DFT results

Calculations on a sheet of MnFeTe2 (P-4m2) (4 layers) with rev-vdW-DF2 yield a net magnetization of 0.95 Bohr magnetons per atom.
Calculations on the (111) Co3Fe surface (Pm-3m, no. 221) (8.0 Å film) with LDA (VWN) yield a net magnetization of 1.84 Bohr magnetons per atom.